DFT results

rhombohedral MgTeO₃·6H₂O in No. 146 | r²SCAN+SOC | spin-orbit-induced spin splitting in the valence band: 4 meV | spin splitting Δ_CB: 250 meV
ScInTeO6 in P-31c | r²SCAN+SOC | spin-orbit-induced spin splitting in the valence band: 0.00 meV | valence-band spin-splitting coefficient α: 0.00 eV Å | spin splitting Δ_CB: 0.00 meV | conduction band spin splitting parameter α_c: 0.00 eV Å
SnB5O7F3 in Cmc21 | r²SCAN+SOC | spin-orbit-induced spin splitting in the valence band: 1 meV | spin splitting Δ_CB: 27 meV
monoclinic C₁₀H₁₇O₂PS in No. 5 | r²SCAN+SOC | spin-orbit-induced spin splitting in the valence band: 6 meV | spin splitting Δ_CB: 0.00 meV
triclinic C₁₂H₁₈MoS₆ in No. 2 | r²SCAN+SOC | spin-orbit-induced spin splitting in the valence band: 0.00 meV | valence-band spin-splitting coefficient α: 0.00 eV Å | spin splitting Δ_CB: 0.00 meV | conduction band spin splitting parameter α_c: 0.00 eV Å
rhombohedral ZrS₂ (zirconium sulfide) in No. 166 | r²SCAN+SOC | spin-orbit-induced spin splitting in the valence band: 0.00 meV | valence-band spin-splitting coefficient α: 0.00 eV Å | spin splitting Δ_CB: 0.00 meV | conduction band spin splitting parameter α_c: 0.00 eV Å
trigonal KCdScBr₆ (potassium cadmium scandium bromide) in No. 163 | r²SCAN+SOC | spin-orbit-induced spin splitting in the valence band: 0.00 meV | valence-band spin-splitting coefficient α: 0.00 eV Å | spin splitting Δ_CB: 0.00 meV | conduction band spin splitting parameter α_c: 0.00 eV Å
tetragonal RbTl₂PaF₈ (rubidium thallium protactinium fluoride) in No. 119 | r²SCAN+SOC | spin-orbit-induced spin splitting in the valence band: 5 meV | spin splitting Δ_CB: 0.00 meV
Ca4SiI4 in C2/m | r²SCAN+SOC | spin-orbit-induced spin splitting in the valence band: 0.00 meV | valence-band spin-splitting coefficient α: 0.00 eV Å | spin splitting Δ_CB: 0.00 meV | conduction band spin splitting parameter α_c: 0.00 eV Å
monoclinic Y₂CdCl₈ (yttrium cadmium chloride) in No. 12 | r²SCAN+SOC | spin-orbit-induced spin splitting in the valence band: 0.00 meV | valence-band spin-splitting coefficient α: 0.00 eV Å | spin splitting Δ_CB: 0.00 meV | conduction band spin splitting parameter α_c: 0.00 eV Å
orthorhombic CaY₂O₄ (calcium yttrium oxide) in No. 63 | r²SCAN+SOC | spin-orbit-induced spin splitting in the valence band: 0.00 meV | valence-band spin-splitting coefficient α: 0.00 eV Å | spin splitting Δ_CB: 0.00 meV | conduction band spin splitting parameter α_c: 0.00 eV Å
triclinic Ca₂Se₃O₈ in No. 2 | r²SCAN+SOC | spin-orbit-induced spin splitting in the valence band: 0.00 meV | valence-band spin-splitting coefficient α: 0.00 eV Å | spin splitting Δ_CB: 0.00 meV | conduction band spin splitting parameter α_c: 0.00 eV Å
tetragonal Rb₄MgH₆ (rubidium magnesium hydride) in No. 128 | r²SCAN+SOC | spin-orbit-induced spin splitting in the valence band: 0.00 meV | valence-band spin-splitting coefficient α: 0.00 eV Å | spin splitting Δ_CB: 0.00 meV | conduction band spin splitting parameter α_c: 0.00 eV Å
Sr5As2P6 in C2/m | r²SCAN+SOC | spin-orbit-induced spin splitting in the valence band: 0.00 meV | valence-band spin-splitting coefficient α: 0.00 eV Å | spin splitting Δ_CB: 0.00 meV | conduction band spin splitting parameter α_c: 0.00 eV Å
CaSeO3 in P21/c | r²SCAN+SOC | spin-orbit-induced spin splitting in the valence band: 0.00 meV | valence-band spin-splitting coefficient α: 0.00 eV Å | spin splitting Δ_CB: 0.00 meV | conduction band spin splitting parameter α_c: 0.00 eV Å
TlYMgCl6 in P-31c | r²SCAN+SOC | spin-orbit-induced spin splitting in the valence band: 0.00 meV | valence-band spin-splitting coefficient α: 0.00 eV Å | spin splitting Δ_CB: 0.00 meV | conduction band spin splitting parameter α_c: 0.00 eV Å
C11H7NO2 in P-1 | r²SCAN+SOC | spin-orbit-induced spin splitting in the valence band: 0.00 meV | valence-band spin-splitting coefficient α: 0.00 eV Å | spin splitting Δ_CB: 0.00 meV | conduction band spin splitting parameter α_c: 0.00 eV Å
monoclinic Na₃Y₂RhO₆ (sodium yttrium rhodium oxide) in No. 12 | r²SCAN+SOC | spin-orbit-induced spin splitting in the valence band: 0.00 meV | valence-band spin-splitting coefficient α: 0.00 eV Å | spin splitting Δ_CB: 0.00 meV | conduction band spin splitting parameter α_c: 0.00 eV Å
PbPdCl4 in I-4m2 | r²SCAN+SOC | spin-orbit-induced spin splitting in the valence band: 7 meV | valence-band spin-splitting coefficient α: 0.16 eV Å | spin splitting Δ_CB: 10 meV
triclinic C₉H₃F₅O₂ in No. 2 | r²SCAN+SOC | spin-orbit-induced spin splitting in the valence band: 0.00 meV | valence-band spin-splitting coefficient α: 0.00 eV Å | spin splitting Δ_CB: 0.00 meV | conduction band spin splitting parameter α_c: 0.00 eV Å
triclinic YPSe₄ in No. 2 | r²SCAN+SOC | spin-orbit-induced spin splitting in the valence band: 0.00 meV | valence-band spin-splitting coefficient α: 0.00 eV Å | spin splitting Δ_CB: 0.00 meV | conduction band spin splitting parameter α_c: 0.00 eV Å
orthorhombic C₄H₇NO₂S in No. 19 | r²SCAN+SOC | spin-orbit-induced spin splitting in the valence band: 0.00 meV | spin splitting Δ_CB: 0.00 meV
cubic Cs₂AgYCl₆ (cesium silver yttrium chloride) in No. 225 | r²SCAN+SOC | spin-orbit-induced spin splitting in the valence band: 0.00 meV | valence-band spin-splitting coefficient α: 0.00 eV Å | spin splitting Δ_CB: 0.00 meV | conduction band spin splitting parameter α_c: 0.00 eV Å
monoclinic Rb₂Sb₄S₇ in No. 14 | r²SCAN+SOC | spin-orbit-induced spin splitting in the valence band: 0.00 meV | valence-band spin-splitting coefficient α: 0.00 eV Å | spin splitting Δ_CB: 0.00 meV | conduction band spin splitting parameter α_c: 0.00 eV Å